formula  symmetry  system  experimental value  functional  result
wurtzite Si₀.₅Ge₀.₅  P6₃mc, No. 186  -  Si0.5Ge0.5 (alloy, amorphous): optical gap 1.45 eV (film, hydrogenated a-Si,Ge:H, about 50 at.% Ge, glow discharge, Tauc plot)  GGA-PBE  calculated band-gap energy 0.37 eV
ordered HfSe₀.₇₅S₁.₂₅  Cm, No. 8  -  -  PBE+D3(BJ)  lattice parameter a 12.61 angstrom; unit-cell parameter b 7.284 angstrom; c-axis lattice parameter 5.923 angstrom; density 6.783 g/cm^3; average nearest-neighbour interatomic distance 2.562 angstrom; conventional-cell β 90.42 deg
YMg4In  F-43m  -  -  PET-OMat-S (machine-learned potential)  formation energy 0.00 eV atom⁻¹
Sb₃AlAs₄  Pmm2, No. 25  with the lattice vectors of In₃AlAs₄  -  GGA-PBEsol  near-Fermi-level density of states (DOS, window half-width ≈ 0.2 eV) 0.409 states/eV per atom
YSc₃AlInN₆  Pmm2, No. 25  [100] axis strained uniaxially by +1.6%  -  GGA-PBEsol  longest N–X distance (X = first-shell neighbor) 2.328 angstrom; mean ε_trans -0.335 %
La₆Ni₆As₁₇  I-43m, No. 217  -  -  GGA-PBE  lattice parameter a 10.66 angstrom
MgLaLuO₄  I4mm, No. 107  -  -  mBJ  conduction-band effective mass 1.45 mₑ
Ba₂TiNbO₆  Fm-3m, No. 225  -  -  MACE-MPA-0 (machine-learned potential)  lowest ω_opt(Γ) (< 0 if imaginary) 115.2 cm⁻¹